Simulation summary

Formula & Symmetry & System & Theory & Mean EB(Nb 3d5/2) with the core hole included [eV] & Range of Nb 3d5/2 core-level binding energies across sites [eV] \\
\hline
Ta2Nb3 & Fmmm & element: Nb & r²SCAN, with a core hole & 202.26 & 0.02 \\